zinc-blende AlP (F-43m), interstitial H by r2SCAN with HSE06 band edges -> highest stable charge 1 e, lowest stable charge -1 e
gaseous IrF3Cl, name: chlorotrifluoroiridium by PBE0-D3(BJ)//ωB97X-D3(BJ) (remark: not checked against measurements; a ground state's spin is unsure) -> adiabatic ionization energy 11.41 eV
interstitial H in amorphous In-Ga oxide (In:Ga = 3:1) by HISS + transition-state theory with r2SCAN prefactors (remark: a learned potential made the glass; the activation energy is too high, to judge by measurements) -> standard deviation over samples of the activation energy of the defect's diffusivity (charge +1, 100 to 400 °C) 0.22 eV
gaseous CF3OO, name: trifluoromethylperoxyl radical by r2SCAN-D4//ωB97X-D3(BJ) (remark: not checked against measurements) -> vertical ionization energy 11.79 eV, adiabatic ionization energy (the cation is in loosely held pieces) 10.25 eV, vertical electron affinity 1.37 eV, anion vertical detachment energy 2.85 eV
reaction SeOF3(g) + e⁻ → SeOF2⁺(g) + F(g) + 2e⁻ by CCSD(T)//ωB97X-D3(BJ) (remark: not checked against measurements) -> thermochemical threshold energy at 0 K 12.71 eV
one Ir adatom on freestanding perfect h-BN monolayer with the in-plane lattice expanded by 4% biaxially by r2SCAN+rVV10 (remark: not checked against measurements) -> barrier to pass through the sheet from where it lands 3.49 eV
Ti adatom on a free-standing 1T-PtSe2 monolayer containing a single top-layer Se vacancy by r2SCAN+rVV10 (remark: not checked against measurements) -> barrier to pass through the sheet from where it lands (from above) 3.01 eV, barrier to pass through the sheet from where it lands (from below) 0.26 eV
H/Si(100)-(2×1) at one H per dimer atom, reaction Si-H* + SiH4 → Si-SiH3* + H2, 1.18 nm² surface unit cell, gas-phase pressure of 10 Pa by transition-state theory on r2SCAN+rVV10 (remark: this method missed its lab check on sticking probabilities; with estimated vibrations) -> log10 of the prefactor of the reaction from the adsorbed state in s⁻¹ (250 °C) 11.7, log10 of the rate constant of the reaction from the adsorbed state in s⁻¹ (250 °C) -11.4